First-principles data

SnPd4Y in C2/m, No. 12 by r²SCAN -> resistivity–mean free path product along the worst axis 21.6 ×10⁻¹⁶ Ω m²
C10H4N2S2 in P-1, No. 2 by r²SCAN+rVV10 -> hole eff. mass (2° from bc-plane normal) 1.2 m_0, hole mass 15° off [011] 2.0 m_0, hole mass 10° off [01−1] 12 m_0
Ta2Cs3OCl10 in I4/mmm, No. 139 by r²SCAN+rVV10 -> m(Ta) 0.18 Bohr magnetons, m(O) -0.05 Bohr magnetons
NO3Br in P212121 by r²SCAN+rVV10 shifted to the HSE06 gap -> long-wavelength limit of the optical refractive index n∞ 1.89, electronic part of the relative permittivity (εel) 3.58, refractive index n (λ = 589 nm) 1.95, long-wavelength birefringence 0.637, 589 nm birefringence 0.720, Vd 20
La2NiPtSi4 in Amm2 by r²SCAN -> average Bader volume of La 21.0 Å^3, average Bader volume of Ni 14.2 Å^3, average Bader volume of Pt 22.8 Å^3, average Bader volume of Si 18.1 Å^3
Pa3Li4NaSe8 in R-3m, No. 166 by r²SCAN -> average Bader volume of Na 8.9 Å^3, average Bader volume of Li 4.1 Å^3, average Bader volume of Pa 21.5 Å^3, average Bader volume of Se 36.4 Å^3
GaBaKTe3 in Cmcm, No. 63 by r²SCAN+rVV10 -> E_hull 75 meV/atom, cohesion energy 3.47 eV per atom, D_calc 4.56 g/cc, formation enthalpy with spin-orbit coupling -1.184 eV per atom
Ba2LaAsO6 in Fm-3m by HSE -> calculated bandgap 5.65 eV
RbFrSO4 in P3m1, No. 156 by r²SCAN -> ΔE(VB1–VB2) 0.00 eV
Np2N3 in Ia-3, No. 206 by r²SCAN -> imaginary part of the interband dielectric function at 3 eV 7.7, imaginary part of the interband dielectric function at 5 eV 7.4
InCu5Si in P4/mmm, No. 123 by r²SCAN -> Cu 3d contribution to N(EF) in states per eV per Cu atom 0.11, In 5s contribution to N(EF) in states per eV per In atom 0.087, In 5p contribution to N(EF) in states per eV per In atom 0.54, Si 3p contribution to N(EF) in states per eV per Si atom 0.48
ordered K1.5Na0.5ZrO3 in C2/m, No. 12 by r²SCAN -> average Bader volume of K 17.5 Å^3, average Bader volume of Na 8.0 Å^3, average Bader volume of Zr 10.4 Å^3, average Bader volume of O 15.6 Å^3
AlCdCe3S7 in P63, No. 173 by r²SCAN -> average electron effective mass 41.00 m_0
braggite (Pt3PdS4) by HSE -> calculated direct gap Eg^dir 1.32 eV, calculated band-gap energy (incl. SOC) 1.15 eV, calculated smallest direct gap including spin–orbit coupling (SOC) 1.16 eV
CaPdP in I41md by r²SCAN -> imaginary part of the interband dielectric function at 0.5 eV 34, imaginary part of the interband dielectric function at 0.75 eV 8.0, imaginary part of the interband dielectric function at 1 eV 8.1, imaginary part of the interband dielectric function at 1.25 eV 8.8, imaginary part of the interband dielectric function at 1.5 eV 8.1, imaginary part of the interband dielectric function at 2 eV 15
Co3FeMg2 in R-3m, No. 166 by r²SCAN -> heat of formation 0.03 eV per atom
Pt5ZrMg2 in I4/mmm, No. 139 by r²SCAN -> single-crystal elastic constant C11 270 GPa, single-crystal elastic constant C12 129 GPa, single-crystal elastic constant C13 146 GPa, single-crystal elastic constant C33 231 GPa, single-crystal elastic constant C44 106 GPa, single-crystal elastic constant C66 116 GPa
La2CoPd3Ge4 in P4mm by r²SCAN -> electric field gradient Vzz at Co -1.35 ×10²¹ V/m², EFG asymmetry (Co) 0.00, absolute value of the nuclear quadrupole coupling constant of cobalt 13.7 MHz, highest-frequency Co NQR line 2.93 MHz
VRb3Br6 in P21/c, No. 14 by r²SCAN+U+rVV10 -> m*_DOS (electrons) 9.3 m_0, effective density of states for electrons at T = 300 K 7.1e+20 cm^-3, energy offset of the next same-spin conduction band 0.00 eV, energy distance to the bottom of the conduction band of opposite spin 1.23 eV, hole effective mass 12 m_0, valence-band density-of-states effective mass 8.2 m_0
Sr2HgBiP in P21/m by r²SCAN+rVV10 -> ε′(633 nm) 14, imaginary part of the dielectric function at 633 nm 13
Ir3RhSr2As4 in P-4m2, No. 115 by r²SCAN -> volume per atom 18.8 Å^3/atom
AlNi2Ge3 in C2221, No. 20 by r²SCAN -> minimum Ni–Ge interatomic distance 2.44 angstrom, minimum Ni–Al interatomic distance 2.45 angstrom
ordered Zr0.25Ti0.75Fe in P4/mmm, No. 123 by r²SCAN -> average interband contribution to Im(ε) in the 800–2500 nm range 25
ordered Ni3Ge0.25Si0.75 in P4/mmm, No. 123 by r²SCAN -> resistivity–mean free path product along the worst axis 29.0 ×10⁻¹⁶ Ω m²